CeTh2C6 (C2/c)
functional: r2SCAN meta-GGA
density: 8.04 g/cm³
energy above competing phases: 0 meV/atom
cohesive energy: 7.20 eV/atom
states at Fermi level: 0.51 per eV per atom

Ni₆GeSe₂ (P6̄2m, No. 189)
functional: HSE06 hybrid DFT
net moment: 0.21 μB/atom

bismuth sodium titanate (NaBiTi₂O₆) (Pmc2₁, No. 26)
functional: r2SCAN meta-GGA
energy of formation: -2.65 eV/atom

europium molybdate (Eu₂Mo₃O₁₂) (C2/c, No. 15)
functional: r2SCAN meta-GGA
remark: the magnetic order is undecided
largest atomic moment: 5.96 μB
magnetisation: 0.59 T
lead of parallel spins over the best other order: 1 meV per magnetic atom

Zn₃SeS₂ (Imm2, No. 44)
functional: the study of doping limits (r²SCAN, against HSE06's band edges)
p-type doping limit above the valence-band top: -0.39 eV
n-type doping limit below the conduction-band bottom: 0.03 eV

MgNiSiO4 (P4122)
functional: r²SCAN+U
shear modulus: 119 GPa
Young's modulus: 300 GPa

niobium oxytriiodide (NbOI₃) (C2, No. 5), (403̄) surface
functional: r²SCAN+rVV10
surface energy: 0.15 J/m2

aluminum thiophosphate (AlPS₄) (P2₁/c, No. 14)
functional: DD-r²SCANH
excess of the least direct gap over the band gap by DD-r2SCANH: 0.07 eV

MnGeTe₂ (R3̄m, No. 166)
functional: r2SCAN meta-GGA
calculated least direct gap: 0.96 eV

La2CoScO6 (P21/c)
functional: r2SCAN meta-GGA
energy of formation: -3.20 eV/atom

ZnMo₂O₄ (Pmma, No. 51)
functional: r²SCAN+U
density: 6.31 g/cm³
energy above competing phases: 139 meV/atom

Ba₄NiO₅ (I4/m, No. 87), no spin
functional: r2SCAN meta-GGA
volume: 18.4 Å³/atom

ScInSe₂ (R3̄m, No. 166)
functional: r²SCAN+rVV10
volume: 25.1 Å³/atom

(310)-oriented Co₅Ga surface (C2/m, No. 12)
functional: r2SCAN meta-GGA
work function: 4.92 eV

(101̄7)-oriented KIn₃Ta₃WO₁₂ surface (R3̄m, No. 166)
functional: r2SCAN meta-GGA
remark: perhaps lowered by a distortion
surface energy: 0.86 J/m2

emplectite BiCuS₂
functional: r²SCAN+rVV10
density: 6.47 g/cm³
energy above competing phases: -4 meV/atom
cohesive energy: 3.56 eV/atom
experiment: density = 6.38 g/cm³ (emplectite, 298 K)

Cd2SiO4 (Fddd)
functional: HSE06 hybrid DFT
calculated least direct gap: 3.33 eV
calculated band gap with spin-orbit coupling: 3.22 eV
density: 5.96 g/cm³
energy above competing phases: 8 meV/atom

TaMn7Si8 (R3)
functional: r2SCAN meta-GGA
volume: 12.2 Å³/atom

Zr₃TeSe (I4mm, No. 107)
functional: r²SCAN+rVV10
density: 6.81 g/cm³
energy above competing phases: 65 meV/atom
cohesive energy: 5.67 eV/atom
states at Fermi level: 0.37 per eV per atom

(110)-oriented TlBi₁₁O₆F₂₄ surface (P1, No. 1)
functional: r²SCAN+rVV10
surface energy: 0.50 J/m2

CuReO4 (P2/c)
functional: r2SCAN meta-GGA
volume: 10.9 Å³/atom

SrPdO₃ (Pbca, No. 61)
functional: r²SCAN+rVV10
bulk modulus: 91 GPa

(112̄3)-oriented Zr₂Co₃Ga surface (P6₃/mmc, No. 194), no spin
functional: DFT (PBEsol)
surface energy: 2.34 J/m2

LaPdGa₆ (P4/mmm, No. 123)
functional: r2SCAN meta-GGA
density: 7.25 g/cm³
energy above competing phases: -18 meV/atom
cohesive energy: 3.71 eV/atom
states at Fermi level: 0.30 per eV per atom

(0001)-oriented Sc₃B₅Bi surface (P3̄m1, No. 164)
functional: r2SCAN meta-GGA
surface energy: 0.07 J/m2

(211)-oriented TiNiAl surface (Imma, No. 74)
functional: r2SCAN meta-GGA
work function: 4.30 eV

La₃SmNi₄ (Pm, No. 6)
functional: r2SCAN meta-GGA
energy of formation: -0.27 eV/atom

indium(III) sulfide (In₂S₃) (Cmc2₁, No. 36), (010) surface
functional: r²SCAN+rVV10
semilocal ionisation energy: 6.79 eV
semilocal electron affinity: 5.06 eV

Ba₂PdH₄ (Pnma, No. 62)
functional: r²SCAN+rVV10
energy of formation: -0.59 eV/atom

discandium carbide (Sc₂C) (P3̄m1, No. 164)
functional: DFT (PBEsol)
volume: 17.6 Å³/atom

Pd6Pb2B (Fm-3m)
functional: r2SCAN meta-GGA
volume: 16.1 Å³/atom

Ca₃Au (Pnma, No. 62)
functional: r2SCAN meta-GGA
bulk modulus: 27 GPa